DFT results

trigonal KPdScCl6 (P312, #149) / r2SCAN+rVV10 shifted to the HSE06 gap / calculated excess of the optical onset over the energy gap 0.12 eV / energy at which direct absorption first reaches 10 per micrometre 3.56 eV / direct optical absorption coefficient α at λ = 589 nm 0.00 per μm / ideal PCE at 0.5 μm absorber thickness (direct transitions only) 3.2 %
Dy3NiGaSe7 (P63) / r2SCAN shifted to the HSE06 gap (remark: 4f levels left out) / calculated excess of the optical onset over the energy gap 0.11 eV / energy at which direct absorption first reaches 10 per micrometre 2.42 eV / direct optical absorption coefficient α at λ = 589 nm 0.00 per μm / ideal PCE at 0.5 μm absorber thickness (direct transitions only) 15.3 %
rhombohedral NaBa3US6 (R-3c, #167) / r2SCAN+rVV10 shifted to the HSE06 gap / calculated excess of the optical onset over the energy gap 0.49 eV / energy at which direct absorption first reaches 10 per micrometre 3.47 eV / direct optical absorption coefficient α at λ = 589 nm 0.00 per μm / ideal PCE at 0.5 μm absorber thickness (direct transitions only) 2.5 %
K3Tm2SbTe6 (C2/m) / r2SCAN+rVV10 shifted to the HSE06 gap (remark: 4f levels left out) / calculated excess of the optical onset over the energy gap 0.10 eV / energy at which direct absorption first reaches 10 per micrometre 2.63 eV / direct optical absorption coefficient α at λ = 589 nm 0.00 per μm / ideal PCE at 0.5 μm absorber thickness (direct transitions only) 9.9 %
trigonal YAg3Se3 (P-31m, #162) / r2SCAN shifted to the HSE06 gap / calculated excess of the optical onset over the energy gap 0.09 eV / energy at which direct absorption first reaches 10 per micrometre 2.65 eV / direct optical absorption coefficient α at λ = 589 nm 6.4 per μm / ideal PCE at 0.5 μm absorber thickness (direct transitions only) 28.0 %
C18H16O6 (P-1) / r2SCAN+rVV10 shifted to the HSE06 gap / calculated excess of the optical onset over the energy gap 0.84 eV / energy at which direct absorption first reaches 10 per micrometre 3.02 eV / direct optical absorption coefficient α at λ = 589 nm 0.00 per μm / ideal PCE at 0.5 μm absorber thickness (direct transitions only) 5.5 %
Cs4PoSe (P4/mmm) / r2SCAN shifted to the HSE06 gap with spin–orbit coupling / calculated excess of the optical onset over the energy gap 0.34 eV / energy at which direct absorption first reaches 10 per micrometre 2.81 eV / direct optical absorption coefficient α at λ = 589 nm 0.56 per μm / ideal PCE at 0.5 μm absorber thickness (direct transitions only) 17.1 %
Co2FeF8 (Fmm2) / r2SCAN+U shifted to the HSE06 gap / calculated excess of the optical onset over the energy gap 0.04 eV / energy at which direct absorption first reaches 10 per micrometre 4.26 eV / direct optical absorption coefficient α at λ = 589 nm 1.2 per μm / ideal PCE at 0.5 μm absorber thickness (direct transitions only) 7.9 %
trigonal Rb3Li2RhF9 (P-3m1, #164) / r2SCAN shifted to the HSE06 gap / calculated excess of the optical onset over the energy gap 0.09 eV / energy at which direct absorption first reaches 10 per micrometre 5.15 eV / direct optical absorption coefficient α at λ = 589 nm 0.00 per μm / ideal PCE at 0.5 μm absorber thickness (direct transitions only) 4.8 %
trigonal Gd2CBr2 (P-3m1, #164) / r2SCAN+rVV10 shifted to the HSE06 gap / calculated excess of the optical onset over the energy gap 0.08 eV / energy at which direct absorption first reaches 10 per micrometre 1.11 eV / direct optical absorption coefficient α at λ = 589 nm 15 per μm / ideal PCE at 0.5 μm absorber thickness (direct transitions only) 28.5 %
orthorhombic CsLiThTe3 (Cmcm, #63) / r2SCAN+rVV10 shifted to the HSE06 gap / calculated excess of the optical onset over the energy gap 0.17 eV / energy at which direct absorption first reaches 10 per micrometre 2.78 eV / direct optical absorption coefficient α at λ = 589 nm 0.00 per μm / ideal PCE at 0.5 μm absorber thickness (direct transitions only) 11.9 %
triclinic YPSe3S (P-1, #2) / r2SCAN+rVV10 shifted to the HSE06 gap / calculated excess of the optical onset over the energy gap 0.25 eV / energy at which direct absorption first reaches 10 per micrometre 3.18 eV / direct optical absorption coefficient α at λ = 589 nm 0.00 per μm / ideal PCE at 0.5 μm absorber thickness (direct transitions only) 10.1 %